gas-phase dissociation GaMe2(NHMe) → GaMe2 + NHMe by B2GP-PLYP-D3(BJ)//ωB97X-D3(BJ) (remark: not checked against measurements) -> bond dissociation energy (BDE) at 0 K 3.70 eV